Simulation summary

Formula & Space group & Case & Method & Remark & Electron effective mass [m0] \\
\hline
matlockite (PbFCl) & P4/nmm & -3% biaxial strain in the (001) plane & GGA-PBE & - & 0.48 \\
Ba$_{4}$Zr$_{3}$TiO$_{12}$ & P4/mmm & - & GGA-PBEsol & - & 0.70 \\
K2TaNbO6 & P4/mmm & at 4 GPa & GGA-PBEsol & doubtful & 0.39 \\
P-gold(I) bromide & - & -1.2% equibiaxial strain in (001) & PBE+D3 & - & 0.56 \\
Ag3Cu5O4 & Cm & +0.8% uniaxial strain along [001] & GGA-PBEsol & doubtful: the k-points may have missed a band edge, or a crossing of bands & 0.73 \\
Sc$_{5}$AlN$_{6}$ & P31m & - & r²SCAN & - & 0.49 \\
Y$_{2}$ZrSiO$_{7}$ & Cm & - & GGA-PBEsol & - & 0.49 \\
YScSi$_{2}$O$_{7}$ & C2 & +1.5% equibiaxial strain in (001) & GGA-PBE & - & 2.18 \\
wurtzite MgO & P63mc & +2% biaxial strain in the (11-20) plane & LDA & - & 0.34 \\
CsKNiF$_{6}$ & F$\bar{4}$3m & - & GGA-PBE & - & 4.26 \\
MgCd$_{3}$Zn$_{2}$O$_{6}$ & Cm & - & GGA-PBE & - & 0.11 \\
Ba2AlTaO6 & P4/mmm & - & GGA-PBE & doubtful & 0.42 \\
cubic perovskite AlBiO$_{3}$ & Pm$\bar{3}$m & - & AM05 & - & 0.19 \\
hafnium germanate & P$\bar{4}$m2 & - & LDA & - & 0.23 \\
H2CdTiO4 & Pm & - & mBJ & - & 2.98 \\
2H-tungsten disulfide & - & - & r2SCAN+rVV10 & - & 0.54 \\
AlIn$_{3}$P$_{4}$ & P$\bar{4}$3m & ε_[110] = +2%, uniaxial & optB88-vdW & - & 0.10 \\
MgB$_{2}$ZrO$_{6}$ & R$\bar{3}$ & -0.75% equibiaxial strain in (0001) & GLLB-SC & - & 2.18 \\
BaPbTi$_{2}$O$_{6}$ & Pmm2 & +1.5% equibiaxial strain in (100) & AM05 & doubtful: it relaxed to a cell whose proportions differ from the given one's by over 8% & 0.73 \\
Sn3GeSi2N8 & Imm2 & +1.12% shear strain between [001] and [010] & GGA-PBEsol & - & 0.18 \\
Pb$_{3}$ZrTi$_{2}$O$_{9}$ & Cmm2 & under +2.25% shear between [010] and [100] & GGA-PBE & doubtful & 1.15 \\
LaScO3 & P21/m & on the lattice of LaYO3 & GGA-PBEsol & - & 2.04 \\
WMo3Se8 & Pmm2 & - & GFN1-xTB (tight binding) & doubtful: it relaxed to a cell whose proportions differ from the given one's by over 8% & 1.10 \\
HgBe$_{3}$S$_{2}$Se$_{2}$ & Pmm2 & +2% biaxial strain parallel to (010), zero out-of-plane strain & r²SCAN & - & 0.28 \\